First-principles data

- Cd2Zn3STe4 (R3m): HISS computed band-gap energy 1.4 eV
- Ga7P3Sb4 (Cm), B substituting for Ga (site 1 of 7), 1 out of 21: r2SCAN lattice constant a 7.109 Å, b-axis length 4.105 Å, lattice parameter c 23.61 Å, mean distance between the dopant and its 4 nearest neighbours 2.311 Å, relative change in volume per atom -2.267 %